Computed values

amorphous In-Zn oxide (In:Zn = 5:1), In atom (bonded to 6 O at 2.04 to 2.36 Å), defect-free, quenched sample 3 | r2SCAN with semicore states (remark: such values missed their lab check, which had only other elements; a learned potential made the glass) | quadrupole coupling C_Q of ¹¹⁵In -196 MHz
amorphous In-Zn oxide (In:Zn = 2:1), In atom (bonded to 5 O; to 6 O without the defect; 2.04 Å from the defect) at an O vacancy (charge +2; the missing O was bonded to 3 In; nearest metals In at 2.0 Å, In at 2.0 Å, In at 2.2 Å, In at 3.4 Å and In at 3.4 Å) | HSE06 on r2SCAN geometries (remark: such values missed their lab check, which had only other elements; a learned potential made the glass) | quadrupole coupling C_Q of ¹¹⁵In -123 MHz
amorphous In-Ga-Zn oxide (In:Ga:Zn = 3:2:1), In atom (bonded to 6 O; 2.71 Å from the defect) at interstitial H (charge +1; as a hydroxyl; nearest metals Ga at 2.5 Å, In at 2.7 Å, Zn at 2.8 Å, Ga at 3.1 Å and In at 3.1 Å) | LAK on r2SCAN geometries (remark: such values missed their lab check, which had only other elements; a learned potential made the glass; includes a lasting rearrangement of the glass) | quadrupole coupling C_Q of ¹¹⁵In -198 MHz
amorphous indium-gallium oxide (3:1 In:Ga), In atom (bonded to 5 O; to 7 O without the defect; 2.69 Å from the defect) at an O vacancy (charge +2; the missing O was bonded to 4 In; nearest metals In at 2.2 Å, In at 2.4 Å, In at 2.7 Å, In at 2.7 Å and In at 3.3 Å) | HSE06 on r2SCAN geometries (remark: such values missed their lab check, which had only other elements; a learned potential made the glass; includes a lasting rearrangement of the glass) | quadrupole coupling C_Q of ¹¹⁵In 161 MHz